Calculated properties

[HSE06 (relaxed in HSE06)] hydrogen interstitial (H_i) in amorphous In-W oxide with In:W = 14:1, mean over samples, EF = Ec, versus ½H2 (remark: a learned potential made the glass; the activation energy is too high, to judge by measurements on In-Ga-Zn oxides): ΔEf(min) + ΔEm(long-range) for charge state +1 = -0.11 eV
[DD-PBE0] hydrogen interstitial (H_i) in amorphous In-Ge oxide with In:Ge = 5:1, 155-atom supercell, sample 4, EF at the CBM, referenced to ½H2 (remark: a learned potential made the glass; the activation energy is too high, to judge by measurements on In-Ga-Zn oxides): ΔEf(min) + ΔEm(long-range) for charge state +1 = 0.11 eV
[HSE06 (relaxed in HSE06)] H_i in a-InGaZnO4 (quench rate 270 K/ps), 168-atom supercell, sample 5, EF at the CBM, referenced to ½H2 (remark: a learned potential made the glass; the activation energy is too high, to judge by measurements): ΔEf(min) + ΔEm(long-range) for charge state +1 = 0.02 eV
[DFT-r2SCAN] hydrogen interstitial (H_i) in amorphous In-Zn oxide with In:Zn = 2:1, 168-atom supercell, sample 6, EF at the CBM, referenced to ½H2 (remark: a learned potential made the glass; the activation energy is too high, to judge by measurements; corrected for the glass's own relaxation): ΔEf(min) + ΔEm(long-range) for charge state +1 = -0.47 eV
[DFT-HSE06] hydrogen interstitial (H_i) in amorphous In-Zn oxide with In:Zn = 1:1, 162-atom supercell, sample 7, EF at the CBM, referenced to ½H2 (remark: a learned potential made the glass; the activation energy is too high, to judge by measurements): ΔEf(min) + ΔEm(long-range) for charge state +1 = -0.28 eV
[DFT-r2SCAN] H_i in a-In-Ga-Zn-O (In:Ga:Zn = 4:2:3), 168-atom supercell, sample 1, EF at the CBM, referenced to ½H2 (remark: a learned potential made the glass; the activation energy is too high, to judge by measurements): ΔEf(min) + ΔEm(long-range) for charge state +1 = 0.07 eV